{"formula": "Ta3W5", "sg": "Im-3m", "xc": "EAM (force field)", "energy of mixing from W and Ta in the Im-3m structure [meV/atom]": -2.522, "Poisson's ratio (Hill average)": 0.305, "longitudinal speed of sound in a polycrystal [km/s]": 4.754, "transverse speed of sound in a polycrystal [km/s]": 2.516, "elastic Debye temperature [K]": 328.8}
{"formula": "Ta5W3", "sg": "Im-3m", "xc": "EAM (force field)", "energy of mixing from W and Ta in the Im-3m structure [meV/atom]": -0.891, "Poisson's ratio (Hill average)": 0.323, "longitudinal speed of sound in a polycrystal [km/s]": 4.454, "transverse speed of sound in a polycrystal [km/s]": 2.276, "elastic Debye temperature [K]": 295.0}